- Mo<sub>3</sub>Sc<sub>2</sub>O<sub>12</sub> (Pbcn): r²SCAN with independent particles and HSE06's gap Abbe's number 26.4, spread in the absorption edge across light polarizations 0.04 eV, independent-particle electronic dielectric constant 3.45, theoretical maximum solar cell efficiency for a film 500 nm thick 0.0 %, abs. coeff. (589 nm) 0.00 per μm
- La3In2Ga3O12 (Ia-3d): r²SCAN with independent particles and HSE06's gap Abbe's number 40.5
- TiMgLa<sub>2</sub>O<sub>6</sub> (P2<sub>1</sub>/c): r²SCAN with independent particles and HSE06's gap Abbe's number 33.8, spread in the absorption edge across light polarizations 0.15 eV, independent-particle electronic dielectric constant 4.43, theoretical maximum solar cell efficiency for a film 500 nm thick 0.0 %, abs. coeff. (589 nm) 0.00 per μm
- Cd<sub>2</sub>CaSrO<sub>4</sub> (R-3m): r²SCAN with independent particles and HSE06's gap Abbe's number 24.4, spread in the absorption edge across light polarizations 0.10 eV, independent-particle electronic dielectric constant 4.02, theoretical maximum solar cell efficiency for a film 500 nm thick 0.4 %, abs. coeff. (589 nm) 0.00 per μm